Simulation summary

1. GaAl₄As₅ (Cm), on the lattice of GaAl4P5: HSE06@PBE calculated minimum direct energy gap 2.497 eV
2. PbSi₅N₈ (R3̄m): GFN1-xTB (tight binding) (remark: without LO-TO splitting) highest phonon wavenumber at q = 0 (without LO–TO splitting) 735 cm-1
3. hcp Mg (P6₃/mmc), at 8 GPa: RPBE+D3 (remark: doubtful) ⟨v_F⟩ 8.823 10⁵ m/s
4. NbSi3C2Ge2 (P3m1), at 4 GPa: PW91 near-Fermi-level density of states (DOS, window half-width ≈ 0.4 eV) 0.370 states/eV per atom
5. AgLaNCl (R3m), +1% biaxial strain in the (0001) plane: DFT (PBEsol) elastic strain energy 1.548 meV/atom, avg. in-plane stress (+ = tension) 1.340 GPa
6. Li₂VTaO₆ (R3): r2SCAN meta-GGA (remark: doubtful: it includes the strain energy of another functional's geometry) E_form -2.71 eV/atom
7. Sr₂PbTiO₆ (P4mm): DFT (PBE) volume 15.1 Å³/atom
8. Bi2S3, sheet: DFT-LDA E_vac − E_CBM 5.49 eV
9. Mg₅Zn₃Se₆Te₂ (P1), P1 order with 54% unlike pairs: PET-MAD-S 1.6+D3(BJ) (machine-learned potential) volume 26.1 Å³/atom
10. CsTiICl₂ (P4/mmm), -0.75% uniaxial strain along [100]: DFT (PBEsol) net spin moment 0.40 μ_B/atom
11. FeNbAs₂Cl₂ (P6̄m2), no spin: r2SCAN meta-GGA (remark: doubtful: it includes the strain energy of another functional's geometry) E − E_FM (reference started ferromagnetic) 173.2 meV per Fe atom
12. hexagonal close-packed Rh: MEAM (force field) (remark: without LO-TO splitting) highest phonon wavenumber at q = 0 (without LO–TO splitting) 319 cm-1
13. Ti₄AlC₂Sn (P6̄m2), +2.25% shear strain between [11-20] and [0001]: PET-OMat-S (machine-learned potential) elastic strain energy 2.265 meV/atom, τ_shear 2.222 GPa
14. SnWO₅ (Pmn2₁), at 6 GPa: PBE0@PBE calculated minimum direct energy gap 3.585 eV
15. NbW₃Se₈ (P6̄m2), +2% biaxial strain in the (0001) plane: r2SCAN+rVV10 (remark: without LO-TO splitting) highest phonon wavenumber at q = 0 (without LO–TO splitting) 311 cm-1
16. ScInGaAlO₆ (R3), +1.5% biaxial strain in the (0001) plane: DFT (PBE) volume 11.0 Å³/atom
17. HfTi₂NbN₄ (Pmm2), at 3 GPa: DFT (PBEsol) near-Fermi-level density of states (DOS, window half-width ≈ 0.2 eV) 0.377 states/eV per atom
18. LaLuO3 (C2/m): r2SCAN+rVV10 (remark: doubtful: it includes the strain energy of another functional's geometry) E_form -3.80 eV/atom
19. SiSn (Fm3̄m): DFT (PBE) near-Fermi-level density of states (DOS, window half-width ≈ 0.2 eV) 0.526 states/eV per atom, ⟨v_F⟩ 12.88 10⁵ m/s
20. VSnS₄ (P3̄m1): r2SCAN+rVV10 net spin moment 0.17 μ_B/atom
21. SbGa₂P₂As (Imm2): r2SCAN meta-GGA near-Fermi-level density of states (DOS, window half-width ≈ 0.2 eV) 0.115 states/eV per atom
22. CuTaS₃ (Amm2): LAK near-Fermi-level density of states (DOS, window half-width ≈ 0.2 eV) 0.326 states/eV per atom
23. ZrTaNb₄N₆ (C2/m), +1% biaxial strain in the (100) plane: DFT (PBEsol) near-Fermi-level density of states (DOS, window half-width ≈ 0.4 eV) 0.326 states/eV per atom, elastic strain energy 3.007 meV/atom, avg. in-plane stress (+ = tension) 4.670 GPa
24. orthorhombic perovskite BaTiO₃, -1.6% biaxial strain in the (001) plane: DFT (PBEsol) longest Ba–neighbour distance in the first coordination sphere 2.952 Å, out-of-plane strain ε_⊥ for the (001) orientation 0.898 %
25. Sn3Ge3N8 (R-3m): r2SCAN+D3(BJ)-ATM θ_D^el 656.1 K
26. YLuPBi (R3m): MACE-MPA-0 (machine-learned potential) lowest zone-center optical phonon frequency (negative if imaginary) 87.96 cm-1
27. W2Se3Te (P-6m2), P3m1 order with 15% unlike pairs: optB86b-vdW (remark: doubtful: it includes the strain energy of another functional's geometry) E_form -0.40 eV/atom
28. Ba₂ZrSnO₆ (Fm3̄m): DFT-LDA static relative permittivity 24.1
29. rocksalt ScS: WC near-Fermi-level density of states (DOS, window half-width ≈ 0.2 eV) 0.508 states/eV per atom, ⟨v_F⟩ 7.516 10⁵ m/s, isotropic shear modulus μ (Hill approximation) 59.82 GPa, aggregate Young's modulus Y (VRH) 152.0 GPa, C11 270.6 GPa, C12 30.19 GPa
30. Li2SrGeS4 (I-42m), +1.6% biaxial strain in the (001) plane: DFT-LDA (remark: without LO-TO splitting) highest phonon wavenumber at q = 0 (without LO–TO splitting) 389 cm-1
31. WMo₃Te₈ (Pmm2): HSE06@PBE calculated minimum direct energy gap 1.214 eV
32. In₂SbAs (P4̄m2): r2SCAN+D3(BJ) (remark: doubtful: it includes the strain energy of another functional's geometry) energy difference ΔE with respect to the I4̄2d phase 14.39 meV/atom